DFT results

cryolite-type Na₃ScCl₆ by GGA-PBE => mean atomic volume 24.6 Å³/atom
Fe₃CrO₆ (Cm, monoclinic) by r²SCAN+U => theoretical E_g (direct) 1.63 eV
MnSb₂O₆ (P4₂/mnm, tetragonal) by r²SCAN+rVV10 => calculated density 6.27 g cm⁻³, E_compound − E_competing phases 13 meV atom⁻¹, cohesive energy (E_coh) 4.65 eV per atom, density of states at the Fermi level 0.13 per eV per atom
MnFeCl₄ (P2₁2₁2, orthorhombic) by r²SCAN => magnetic moment per atom 0.00 Bohr magnetons per atom
CsRbK2O2 (Pmn21) by r²SCAN => magnetic moment per atom 0.00 Bohr magnetons per atom
ZrNbO₄F (P222₁, orthorhombic) by r²SCAN => magnetic moment per atom 0.00 Bohr magnetons per atom
Ta₂Ni₄P (P4₂/mnm, tetragonal) by r²SCAN => calculated density 11.43 g cm⁻³, E_compound − E_competing phases 232 meV atom⁻¹, cohesive energy (E_coh) 5.73 eV per atom, density of states at the Fermi level 0.59 per eV per atom
TlAlI₄ (P2₁/c, monoclinic) by HSEsol => magnetic moment per atom 0.00 Bohr magnetons per atom
Co₂TaGa (Fm3̄m, cubic) by r²SCAN => theoretical bandgap energy 0.00 eV
Nd₂CrN₃S (P4/nmm, tetragonal) by r²SCAN => calculated density 6.68 g cm⁻³, density of states at the Fermi level 0.34 per eV per atom
K2Cd3PbSb4 (Cm) by r²SCAN => calculated density 5.40 g cm⁻³, cohesive energy (E_coh) 2.11 eV per atom, density of states at the Fermi level 0.20 per eV per atom
Cs₂KMnF₆ (I4/mmm, tetragonal) by r²SCAN (remark: the magnetic order is undecided) => maximum local moment m_max 3.26 μ_B, saturation magnetization 0.25 T, energy change from FM to the most stable non-FM ordering 0.0 meV per magnetic atom